Simulation summary

At the DD-RSH-CAM level, interstitial Li in rhombohedral BaTiO3 [R3m] (remark: a lower state may be missing; not converged with the cell's size; this method missed its lab check on levels) shows a photoluminescence linewidth at 300 K for recombination of a valence-band hole with the defect in charge state 0 of 0.77 eV.

At the HISS level, a substitutional In impurity at the Ga site complexed with a N self-interstitial in wurtzite gallium nitride (N↑ − N↓ equivalent to 2 μB at q = +1 and 1 μB at q = 0, higher-lying local minimum at q = 0) (remark: the pair isn't bound at some charges; such values missed their lab check) shows a reorganization energy in charge state +1, from the optimized geometry of charge state 0 of 1.14 eV, a Huang-Rhys parameter for charge state +1, from the relaxed geometry of charge state 0 of 36, an effective phonon energy at charge +1, +1/0 configuration coordinate of 29 meV, a reorganization energy in charge state 0, from the optimized geometry of charge state +1 of 0.91 eV, a Huang-Rhys parameter for charge state 0, from the relaxed geometry of charge state +1 of 23 and an effective phonon energy at charge 0, +1/0 configuration coordinate of 35 meV.

According to HSE06 on r²SCAN geometries, an H atom (neighbours Ga at 1.58 Å (which has 4 O), Ga at 2.11 Å (4 O); nearest O at 2.34 and 2.39 Å) at interstitial H (charge -1; as H on metal; nearest metals Ga at 1.6 Å, Ga at 2.1 Å, In at 2.9 Å, Ga at 3.0 Å and Ga at 3.0 Å) in amorphous InGaO_x (In/Ga = 1/5) (remark: such values missed their lab check, which had only other elements; a learned potential made the glass; usually not the lowest form at this charge) has a quadrupolar coupling C_Q(²H) of 0.072 MHz and an asymmetry parameter η of the electric field gradient tensor of 0.12.

According to DD-RSH-CAM, a substitutional Fe impurity at the Zn site in zincblende zinc sulphide (remark: less sure for a partly filled d or f shell; this method missed its lab check) has a (0/+) thermodynamic transition level above the valence band edge of 1.19 eV and a (0/+) thermodynamic transition level below the conduction band edge of 2.91 eV. As measured, ZnS (phase not stated) has a defect level above the valence band of 2.01 eV (for Fe, donor (0/+), substitutional on cation site) and a defect level above the valence band of 1.75 eV (for Fe, single donor (0/+)).

At the rev-vdW-DF2//r²SCAN+rVV10 level, the etch step (*Ge)2Ge(OH)2 + HF(g) → (*Ge)GeF(OH)2 + *GeH (HF breaking the Ge-Ge back bond; once the site has reacted with 1 H2O) on Ge(100)-(2×1):H with one H per dimer atom (lateral cell size: 1.28 nm²) (remark: not checked against measurements) shows an adsorption energy E_ads before reaction (negative = exothermic) of -0.55 eV and a reaction energy from separated reactants to product of -0.05 eV.

According to DFT (r2SCAN), a substitutional Cd impurity at the In site in cubic indium(III) oxide (In sublattice position coordinated by 6 O atoms, mean separation 2.19 Å, total spin magnetization 1 μB (charge state 0), 0 μB (charge state -1)) (remark: such barriers missed their lab check, and real ones can be far lower) has a classical barrier for electron capture at charge state 0 (configuration-coordinate diagram) of 0.13 eV.

According to rev-vdW-DF2, the band of the O-H stretch of hydrogen-bonded OH bonded to two Hf (the higher in wavenumber of 2 such; one mode per cell) at the reacting site after the step O-H* + MoF6 → O-MoF5* + HF on hydroxylated monoclinic HfO2(-111), with 2.3 terminal OH and 2.3 bridging OH per nm² (1.3 nm² cell) (remark: such values missed their lab check in r2SCAN+rVV10; other bonds also changed, which the equation doesn't show; the product may have lower forms) has a harmonic wavenumber of 3584 cm-1.

According to DFT (r2SCAN), As on the Si site near the interface of SiO₂ on Si₃N₄ (at a depth of 1.1 Å in amorphous SiO₂ from interface 2, with 1 N and 3 O nearest neighbors) (remark: one site in one model; the same calculation in HSE06 missed its lab check) has a (+1/0) charge transition level above the VBM of amorphous Si₃N₄ of 0.11 eV and a (0/-1) charge transition level above the VBM of amorphous Si₃N₄ of 0.52 eV.

According to PBEsol on rescaled r²SCAN geometries, decohesion at a (100) layer of hafnium atoms substituting for copper in Cu (copper) [Fm-3m] (hafnium sheet concentration 3.92/nm², equivalent to 1 in every 4 primitive planar cells, neutral supercell, split at an interlayer distance of 1.79 Å) (remark: not checked against measurements) has a Griffith work of fracture after relaxation (both fracture surfaces together) of 3.60 J/m^2.

At the r²SCAN ΔSCF on r²SCAN+rVV10 geometries level, a surface Zn atom (bonded to 3 O, and to O of the adsorbate; 0.1 Å above the adsorbate-free surface's top heavy atom) beside intact adsorbed HCOOH on bare (10-10) facet of hexagonal wurtzite ZnO (surface coverage 0.75 nm⁻²) (remark: at best metastable, as a reacted form is lower) shows a ΔE_B(Zn 2p3/2) relative to the substrate line of 0.10 eV, an initial-state component of the Zn 2p3/2 binding energy shift with respect to the substrate line of -0.13 eV and a Zn 2p3/2 final-state shift vs. the substrate line of 0.23 eV.

According to RPBE//rev-vdW-DF2, the reaction cyclo[C(CH)CCHCHCH]* → cyclo[CCCHCHCH]* + CH* on Si-terminated ZrSi2(021) (axes c < a < b) (remark: a much lower path may exist) has an activation energy from the adsorbed reactant of 1.97 eV.

According to ωB97X-D3(BJ), the reactant complex of the gas-phase ligand exchange Cu(dmap)2 + Zn(C2H5)2 → Cu(C2H5)(dmap) + Zn(C2H5)(dmap) (doublet; dmap: 1-dimethylamino-2-propoxide) has a Zn–O distance (bond formed in the reaction) of 2.13 angstrom and a Zn–O Mayer BO (bond made in the reaction) of 0.21.

At the DFT (r2SCAN) level, an In atom (bonded to 5 O; 3.08 Å from the defect) at an O vacancy (charge +2; the missing O was bonded to 1 In, 1 Ga and 1 Zn; nearest metals Ga at 1.9 Å, Zn at 2.1 Å, In at 3.0 Å, In at 3.1 Å and In at 3.4 Å) in a-InGaZnO (In:Ga:Zn = 1:2:1) (remark: such values missed their lab check, which had only other elements; a learned potential made the glass; the structure isn't a minimum in HSE06; includes a lasting rearrangement of the glass; the sign means little, as η is near 1) shows a ¹¹⁵In quadrupolar coupling constant C_Q of -188 MHz and an asymmetry parameter η of the electric field gradient tensor of 0.96.

At the PBEsol on HSE06 geometries level, substitutional Zn complexed with interstitial Na in c-silicon (charge 0, spin 1/2, about Cs symmetry, nucleus: Zn with 4 Si at 2.29 to 2.71 Å and 1 Na at 2.50 Å, part of the defect, 2.71 Å from the atom with the most spin) (remark: probably depends on the cell's size) shows a ⁶⁷Zn quadrupolar coupling constant C_Q of 32.9 MHz and a ∫(ρ↑ − ρ↓) dV over the atom's Voronoi cell of 0.067 electrons.

At the HISS level, substitutional Ga on the As site near the interface of Al₂O₃ on cation-terminated In₀.₅Ga₀.₅As(001) (0.7 Å in from the Al₂O₃-covered, cation-terminated bottom (001) surface of In₀.₅Ga₀.₅As, interface 2, site coordinated to 2 Ga and 2 In) (remark: one site in one model; one charge is only metastable; includes a wider rearrangement of the stack; not converged with the cell's size; its depth differs with its charge; the same calculation in HSE06 missed its lab check) shows an E_t − E_v (0/-1), In₀.₅Ga₀.₅As of 1.24 eV and an E_t − E_v (0/-2), In₀.₅Ga₀.₅As of 1.07 eV.

At the PBEsol on r²SCAN geometries level, a single interstitial Na atom in a-HfAl₂O₅ (electron chemical potential at midgap) (remark: not checked against measurements; a learned potential made the glass) shows a thermodynamically stable charge state of 1 e.